When Mg2Zn2SnSiO8 in Imm2 is calculated with MACE-MPA-0+D3(BJ) (machine-learned potential), the ΔHf is -2.29 eV atom⁻¹.
When TaMoCN in P3m1 is calculated with PET-OMat-S (machine-learned potential), the ΔHf is -0.43 eV atom⁻¹.
We ran SCAN on B1 TaC (remark: doubtful: it includes the strain energy of another functional's geometry) and found that its ΔHf is -0.64 eV atom⁻¹. In the lab, it shows a formation enthalpy of -34 kcal/mol (298 K).
When Al3P2As in C222, no. 21 is calculated with PBE+D3(BJ), the ΔHf is -0.56 eV atom⁻¹.
When InSbSeTe2 in Imm2, no. 44 is calculated with LAK (remark: doubtful: it includes the strain energy of another functional's geometry), the ΔHf is -0.05 eV atom⁻¹.
We ran PW91 on NiCoSi4 in P4/mmm, no. 123 (remark: doubtful: it includes the strain energy of another functional's geometry) and found that its ΔHf is -0.43 eV atom⁻¹.
We ran r2SCAN on Pd3PtGe2Si2 in Cm (remark: doubtful: it includes the strain energy of another functional's geometry) and found that its ΔHf is -0.49 eV atom⁻¹.
We ran r2SCAN on Sc2YN3 in P4/mmm, no. 123 and found that its ΔHf is -2.08 eV atom⁻¹.
When AgReO4 in I41/a is calculated with LAK (remark: doubtful: it includes the strain energy of another functional's geometry), the ΔHf is -1.54 eV atom⁻¹. When it is measured, the formation enthalpy is -176 kcal/mol (298 K).
We ran optB86b-vdW on α-SnS in Pnma, no. 62 (remark: doubtful: it includes the strain energy of another functional's geometry) and found that its ΔHf is -0.62 eV atom⁻¹. When SnS (Pnma) is measured, the formation enthalpy is -100 kJ/mol (298 K).
We ran MACE-MPA-0 (machine-learned potential) on CoIr2Ni5Si8 in Pm and found that its ΔHf is -0.55 eV atom⁻¹.
We ran LAK on V2TiHfO8 in Pm, no. 6 (remark: doubtful: it includes the strain energy of another functional's geometry) and found that its ΔHf is -3.08 eV atom⁻¹.